First-principles data

| Formula | Space group | Method | Result |
|---|---|---|---|
| Ru3Ga2Sb5 | I-43m | r²SCAN+rVV10 | crystallographic density Dx 9.06 g/cm^3; E_compound − E_competing phases 65 meV/atom; cohesive energy 4.27 eV atom⁻¹ |
| hexagonal Hf5MnGa3 | P63/mcm | r2SCAN meta-GGA | crystallographic density Dx 11.63 g/cm^3; E_compound − E_competing phases 130 meV/atom; cohesive energy 5.18 eV atom⁻¹; total density of states (TDOS) at EF 0.60 per eV per atom |